compound, symmetry, case, functional, remark, result
NaMn2Cl6, "C2, monoclinic", -, r²SCAN, -, site magnetic moment (max.) 4.16 μ_B; volume magnetization μ0M 0.53 T; absolute value of the spin polarization at EF 100 %; energy by which FM order is favored over the best competing order 19 meV per magnetic atom
CrMoO3F3, "R3, rhombohedral", -, r2SCAN+U, -, cell volume per atom 12.8 Å3/atom
Fe3Ir3Ga2, "R-3m, rhombohedral", "double counting: fixed, kelvin: 600", "PBEsol+DMFT at 600 K with a fixed double counting, paramagnetic", -, charge gap of the paramagnetic DMFT solution 0.0 eV; maximum single-axis long-lived local moment of the paramagnetic phase from DMFT 2.7 μ_B; maximum DMFT instantaneous local moment √⟨m_z²⟩ 2.88 μ_B
NaPr(CO3)2, Pmc21, -, GGA-PBE, 4f moments left out, net magnetic moment μ 0.00 μB per atom
K2Mo3Se7, "P321, trigonal", -, r²SCAN, -, formation enthalpy -0.84 eV atom⁻¹
Al2GeO5, "C2/c, monoclinic", -, r²SCAN, -, crystal density 4.76 g cm⁻³; E_coh 5.89 eV atom⁻¹
CeCr2B6, "Immm, orthorhombic", -, GGA-PBE, -, formation enthalpy -0.62 eV atom⁻¹
Gd4Ag9In3, "I4/mmm, tetragonal", -, r²SCAN, -, crystal density 9.47 g cm⁻³; energy above the convex hull of competing phases 10 meV atom⁻¹; E_coh 3.39 eV atom⁻¹; density of states at the Fermi level 0.41 per eV per atom